amorphous SiO₂ with 4.1 OH/nm², bis(ethylcyclopentadienyl)ruthenium adsorbed on a full inhibitor layer of CF3COOH (bound by CF3COOH + OH* → C2O2F3* + H2O; 3.4 per nm²), less one molecule per cell,, 1.45 nm² cell | transition-state theory on rev-vdW-DF2//r²SCAN+rVV10 (remark: not checked against measurements; one patch of a glass that a learned potential made; the slab has a lower form; with estimated vibrations) | Arrhenius parameter Ea of molecular desorption at 250 °C: 0.61 eV | common logarithm of k_des in s⁻¹ for the molecularly adsorbed species leaving intact at 150 °C: 11.0 | common logarithm of k_des in s⁻¹ for the molecularly adsorbed species leaving intact at 250 °C: 12.4